First-principles data

formula	symmetry	case	functional	volume [A^3/atom]
NiPdTi2Si4	Pm, #6	-1.2% uniaxial strain along [010]	r2SCAN+rVV10	13.5